Task: estimate the r2SCAN result for substitutional Cl on the S site (4-fold site) in S4 Sc3 (space group P-1) (substituted fraction x = 1/16).
Answer: lattice constant a 3.675 Å, lattice constant b 6.377 Å, lattice constant c 6.396 Å, mean distance from the doped site to its 4 nearest neighbours 2.685 Å and change in volume per atom -0.129 %